Calculated properties

Pnma YCuS2 (100) on a Pnma SnSe (100) substrate, fit 2 | r2SCAN+rVV10 with HSE06 band edges | valence band lineup (YCuS2 measured from SnSe): -0.947 eV | conduction band lineup (YCuS2 measured from SnSe): 0.722 eV
P-3m1 BaMg2As2 (0001) on a P-3m1 La2O2S (0001) substrate, fit 3 | r2SCAN+rVV10 with HSE06 band edges | valence band lineup (BaMg2As2 measured from La2O2S): 1.95 eV | conduction band lineup (BaMg2As2 measured from La2O2S): -0.563 eV
P213 RuSi(110) on F-43m BAs(110) | r2SCAN+rVV10 with HSE06 band edges | valence band lineup (RuSi measured from BAs): 0.457 eV | conduction band lineup (RuSi measured from BAs): -0.601 eV
Fm-3m Cs2GeF6 (110) on a P3_121 Te (10-10) substrate | r2SCAN+rVV10 with HSE06 band edges | valence band lineup (Cs2GeF6 measured from Te): -5.54 eV | conduction band lineup (Cs2GeF6 measured from Te): 2.84 eV
R-3m SrCN2 (01-12) on a Fd-3m MgAl2O4 (110) substrate | r2SCAN+rVV10 with HSE06 band edges | valence band lineup (SrCN2 measured from MgAl2O4): 1.66 eV | conduction band lineup (SrCN2 measured from MgAl2O4): -1.20 eV
I-42d ZnSnSb2 (110) on a F-43m InAs (110) substrate | r2SCAN+rVV10 with HSE06 band edges | valence band lineup (ZnSnSb2 measured from InAs): 0.586 eV | conduction band lineup (ZnSnSb2 measured from InAs): 0.657 eV
Fm-3m Rb2PbCl6 (100) on a Pbca HfO2 (010) substrate | r2SCAN+rVV10 with HSE06 band edges | valence band lineup (Rb2PbCl6 measured from HfO2): -0.222 eV | conduction band lineup (Rb2PbCl6 measured from HfO2): -3.95 eV
C2/c Ta2O5 (110) on a Fm-3m BaO (100) substrate | r2SCAN+rVV10 with HSE06 band edges | valence band lineup (Ta2O5 measured from BaO): -0.921 eV | conduction band lineup (Ta2O5 measured from BaO): 0.539 eV